[DFT-LDA] hexagonal antiperovskite Ba3NaN, -2% biaxial strain in the (10-10) plane: volume per atom = 36.5 Å³ per atom
[GGA-PBEsol] Ni2Ta (No. 139), at 3 GPa: near-Fermi-level density of states (DOS, window half-width ≈ 0.2 eV) = 0.440 states/eV per atom, average Fermi velocity = 4.187 10⁵ m/s